DFT results

Formula & Symmetry & Case & Method & Remark & ΔH$_f$ [eV per atom] \\
\hline
Ga3PAsSb & P3m1 & - & DFT (PBE) & doubtful: it includes the strain energy of another functional's geometry & -0.25 \\
SnTiLaNaO$_6$ & P4/mmm & (2+2) SL & DFT-LDA & doubtful: it includes the strain energy of another functional's geometry & -2.83 \\